At the GGA-PBEsol level, CuAu-ordered GaAs₀.₅P₀.₅ [P4̄m2] (under biaxial strain of -4.5% in the (001) plane) shows an effective mass of electrons of 0.32 m0.

According to SCAN, ordered Sn₀.₅Ge₁.₅SiN₄ [Imm2] (under biaxial strain of +2% in the (001) plane) has an effective mass of electrons of 0.22 m0.

At the GFN1-xTB (tight binding) level, MoSeS [P6̄m2] (+1.5% (0001) biaxial strain, out-of-plane dimension fixed) (remark: doubtful: it relaxed to a cell whose proportions differ from the given one's by over 8%) shows an effective mass of electrons of 1.06 m0.

At the GGA-PBE level, tetragonal YOCl shows an effective mass of electrons of 0.53 m0.

At the LAK level, ordered Si₀.₆₂₅Ge₀.₃₇₅ [P4̄3m] (at 2 GPa) shows an effective mass of electrons of 0.34 m0.

According to GGA-PBEsol, ordered Hf₀.₂₅Zr₀.₅Ti₀.₂₅O₂ [Pm] (under biaxial strain of -3% in the (001) plane) has an effective mass of electrons of 2.42 m0.

According to GGA-PBE, a 2D sheet of W₂MoS₃Se₃ (in-plane strain: +1%, biaxial) has an effective mass of electrons of 0.39 m0.

According to MS2, HfPtS₄ [P2/m] (under biaxial strain of -0.75% in the (100) plane) has an effective mass of electrons of 0.44 m0.

At the GGA-PBEsol level, Mg₆S₂SeTe₃ [Cm] shows an effective mass of electrons of 0.20 m0.

According to r²SCAN, NaMg₄LaSb₄ [P2/m] has an effective mass of electrons of 0.36 m0.

At the rev-vdW-DF2 level, H12CuSnN2O6 [P-1] (remark: doubtful) shows an effective mass of electrons of 3.31 m0.

At the GFN1-xTB (tight binding) level, a 2D sheet of ordered W₀.₅Mo₀.₅S₂ (in-plane strain: +0.5%, biaxial) shows an effective mass of electrons of 0.49 m0.

At the PBE+D3(BJ) level, ordered SnS₁.₇₅Se₀.₂₅ [P3m1] (ε_[0001] = +3%, uniaxial) shows an effective mass of electrons of 0.38 m0.

According to DFT-LDA, Sc₂Ge₂Se₅ [P3̄m1] has an effective mass of electrons of 0.23 m0.

According to optB88-vdW, ZnSn₃O₄ [P4mm] has an effective mass of electrons of 0.50 m0.

At the mBJ level, MgLaYO₄ [I4mm] shows an effective mass of electrons of 1.06 m0.

At the GGA-PBEsol level, ordered Hf₀.₂₅Zr₀.₂₅Ti₀.₅O₂ [Cm] (remark: doubtful: this method may have relaxed the cell to another structure than the given one) shows an effective mass of electrons of 0.86 m0.

According to GGA-PBEsol, MgLaLuO₄ [I4mm] has an effective mass of electrons of 0.54 m0.

According to r2SCAN+rVV10, ordered Sn₀.₇₅Ge₀.₂₅O₂ [Pmmm] has an effective mass of electrons of 0.21 m0.

According to r²SCAN, Cd3MgZn2O6 [P31m] has an effective mass of electrons of 0.17 m0.

According to GGA-PBEsol, AlN (ε_[112̄0] = -0.8%, uniaxial) has an effective mass of electrons of 0.30 m0.

According to GGA-PBEsol, ordered LaTa₀.₅Nb₀.₅O₄ [P2] has an effective mass of electrons of 2.31 m0.

According to PW91, GaB₃P₄ [Amm2] (Ima2 ordering) has an effective mass of electrons of 0.37 m0.

According to r²SCAN, Sc3InGa2N6 [C2] (on the lattice of Sc3InAl2N6) has an effective mass of electrons of 0.54 m0.